- Ce₂Mn₂Cu₆Zn₉ (space group R3̄m): GGA-PBEsol log₁₀(T_K/K) 2.5, Kondo-model probability of an empty cerium 4f shell 10 %, mean 4f hybridization function Δ(E) between E_F − 3 eV and E_F 78 meV
- CeAu4Bi (space group F-43m): GGA-PBEsol log₁₀(T_K/K) -1.0, Kondo-model probability of an empty cerium 4f shell 0.0 %, mean 4f hybridization function Δ(E) between E_F − 3 eV and E_F 52 meV
- cerium disilicide (space group I4₁/amd): GGA-PBEsol log₁₀(T_K/K) 3.0, Kondo-model probability of an empty cerium 4f shell 13 %, mean 4f hybridization function Δ(E) between E_F − 3 eV and E_F 96 meV
- CeNi₂Sb₂ (space group I4/mmm): GGA-PBEsol log₁₀(T_K/K) -0.4, Kondo-model probability of an empty cerium 4f shell 1 %, mean 4f hybridization function Δ(E) between E_F − 3 eV and E_F 71 meV